Simulation summary

When a freestanding HfO2 membrane with (111) faces and 5 cation layers, derived from the polar oIII polymorph (Pca2_1) (polar axis: c, adsorbed HCl: 1 per face, cell area: 45 Å²) is calculated with r2SCAN+rVV10 (remark: not checked against measurements), the mean bond length of Cl bound to 1 cation (at the polarization's positive face) is 2.52 Å, the mean Bader charge of Cl bound to 1 cation (at the polarization's positive face) is -0.70 e, the mean d(M–O_3c) at the P⁺ surface is 2.14 Å, the mean Bader partial charge on oxygen atoms bridging 3 cations at the face toward which the polarization points is -1.32 e, the mean d(M–O_4c) at the P⁺ surface is 2.17 Å and the mean Bader partial charge on oxygen atoms bridging 4 cations at the face toward which the polarization points is -1.34 e.
When a free-standing (011) film of 8 cation layers cut from polar orthorhombic (Pca21) Hf0.5Zr0.5O2 (polar axis c, Hf and Zr in alternate planes, with 3 HCl taken up on each face per 37 Å² cell) is calculated with r2SCAN+rVV10 (remark: not checked against measurements; it may have no barrier to the lower form; only metastable), the mean bond length of Cl bound to 1 cation (at the polarization's positive face) is 2.42 Å, the mean Bader charge of Cl bound to 1 cation (at the polarization's positive face) is -0.65 e, the mean d(M–Cl_2c) at the P⁺ surface is 2.65 Å, the mean Bader partial charge on chlorine atoms bridging 2 cations at the face toward which the polarization points is -0.70 e, the mean d(M–O_3c) at the P⁺ surface is 2.07 Å and the mean Bader partial charge on oxygen atoms bridging 3 cations at the face toward which the polarization points is -1.29 e.
We ran r2SCAN+rVV10 on a free-standing (010) film of 6 cation layers cut from monoclinic (P21/c) ZrO2 (with 2 HCl taken up on each face per 27 Å² cell) (remark: not checked against measurements) and found that its average cation–Cl bond length for surface Cl coordinated to 1 cation is 2.48 Å, its ⟨q_Bader⟩ for surface Cl coordinated by 1 cation is -0.66 e, its mean surface M–(μ_2-Cl) bond distance is 2.62 Å, its average Bader charge on surface Cl atoms bonded to 2 cations is -0.66 e, its mean surface M–(μ_3-O) bond distance is 2.12 Å and its average Bader charge on surface O atoms bonded to 3 cations is -1.30 e.
We ran r2SCAN+rVV10 on a freestanding (001)-oriented brookite (Pbca) TiO2 film 6 cation layers thick (Miller indices referred to a 9.2 × 5.4 × 5.1 Å cell, 2 HCl adsorbed per 50 Å² surface cell on each side) (remark: not checked against measurements) and found that its average cation–Cl bond length for surface Cl coordinated to 1 cation is 2.30 Å, its ⟨q_Bader⟩ for surface Cl coordinated by 1 cation is -0.61 e, its mean surface M–(μ_2-O) bond distance is 1.82 Å, its average Bader charge on surface O atoms bonded to 2 cations is -1.06 e, its mean surface M–(μ_3-O) bond distance is 1.97 Å and its average Bader charge on surface O atoms bonded to 3 cations is -1.17 e.